DFT results

We ran HSE06 on SiO2/Si(110) abrupt interface with La substituted for Si (1.59 x 10^14 cm^-2) (remark: an idealized interface; this method failed its lab check) and found that its ΔE_seg (bulk Si → interface) is -2.94 eV.

When tetragonal NbRu (101) on a rhombohedral RbLaSe2 (10-14) substrate is calculated with r²SCAN+rVV10, the minimum atom–atom distance between film and substrate is 2.72 angstrom and the potential step due to the interface dipole is 1.44 eV.

When crystalline NbVN2 on amorphous Al2O3 is calculated with r2SCAN (remark: a learned potential made the glass; this method failed its lab check), the eWF is 3.533 eV.

We ran r²SCAN with HSE06 band edges on a ZrNi/AlN (0001) stack (remark: this method failed its lab check) and found that its electron injection barrier is 2.70 eV and its hole injection barrier is 2.91 eV.

We ran r2SCAN on the Zr3Zn/a-HfO2 interface (remark: a learned potential made the glass; this method failed a lab check: effective work function on HfO₂) and found that its eWF is 3.534 eV.

We ran r²SCAN+rVV10 on tetragonal HfO2 (001) on a cubic LiCl (100) substrate and found that its interface separation energy is 1.13 J/m2, its minimum atom–atom distance between film and substrate is 1.89 angstrom and its potential step due to the interface dipole is 0.87 eV.

When a La5Si3/Si (111) stack, with segregated B is calculated with r2SCAN, the interface energy is 0.08 J/m2.

We ran HSE06 + SOC on the In0.0625Al0.9375As0.4375P0.5625–GaAs heterointerface on GaAs(001) and found that its conduction band offset ΔEc (positive if lower in the first layer) is 0.101 eV, its valence band offset ΔEv (positive if lower in the second layer) is -0.728 eV, its calculated energy gap of the first layer is 1.932 eV and its calculated energy gap of the second layer is 1.304 eV.

When a TiSb2/ZnO (000-1) stack is calculated with r2SCAN, the interface energy is -2.80 J/m2.

We ran r²SCAN+rVV10 on Pb (001) on top of B-ended aluminium diboride-type AlB2 (0001) and found that its work of interfacial separation per unit area is 1.27 J/m2, its work of adhesion (limited to the metal's work of cohesion) is 0.93 J/m2, its contact angle θ is 0 degrees and its equilibrium interfacial distance d0 is 2.39 angstrom.

When Os (0001) on top of C (0001) (graphite type) is calculated with r²SCAN+rVV10, the equilibrium interfacial distance d0 is 3.70 angstrom.

We ran r²SCAN with HSE06 band edges on a Rh/CdZnTe2 (110) stack (remark: this method failed a lab check: a barrier's change between two contacts on one III–V crystal; this method failed a lab check: a barrier's change between two nitrides or other such compounds on Si or Ge) and found that its electron injection barrier is 0.61 eV and its hole injection barrier is 0.87 eV.

When the Al0.75Ga0.25P0.625Sb0.375–In0.125Ga0.875As0.5625P0.4375 heterointerface on GaAs(001) is calculated with HSE06 + SOC, the conduction band offset ΔEc (positive if lower in the first layer) is 0.001 eV, the valence band offset ΔEv (positive if lower in the second layer) is 0.186 eV, the calculated energy gap of the first layer is 1.372 eV and the calculated energy gap of the second layer is 1.559 eV.

When Cmce BaSiN2(010) on Cmcm Sr2Ta2O7(010) is calculated with r²SCAN+rVV10 with HSE06 band edges, the valence band offset ΔEv (positive if lower in the substrate) is 3.28 eV and the conduction band offset ΔEc (positive if lower in the substrate) is 3.06 eV.

When hexagonal Ti (0001) on an InSe (0001) [P-6m2] substrate is calculated with r²SCAN+rVV10 (remark: this method failed a lab check: work of separation), the interface separation energy is 2.24 J/m2.

When Fm-3m Ir(100) on R-3m MgCN2(01-12) is calculated with r²SCAN+rVV10 (remark: this method failed a lab check: work of separation), the interface separation energy is 1.20 J/m2.